Simulation summary

Ni₃Cu₂ (R-3m) (at 8 GPa) was studied in r²SCAN+rVV10, where its magnetic moment equals 0.30 μB per atom.
Within optB88-vdW, Zr₄Cu₃PdAl₄ (P2/m) (remark: doubtful: a missing or small moment may come from starting with too little spin, or none) is found to have a magnetic moment of 0.00 μB per atom.
Cr3Si (Fm-3m) (-0.8% uniaxial strain along [001]) was studied in r2SCAN meta-GGA (remark: doubtful), where its magnetic moment equals 0.50 μB per atom.
Experimentally, unstrained MnAlGe (Cu2Sb type, P4/nmm) has a saturation moment per atom of 0.567 μB. Within GGA-PBEsol, Cu2Sb-type MnAlGe (-2% uniaxial strain along [001]) is found to have a magnetic moment of 0.56 μB per atom.